Formula, Space group, Case, Method, Surface formation energy [J m-2]
ZnFeCrO4, Imma, (001) surface, r²SCAN+U, 1.48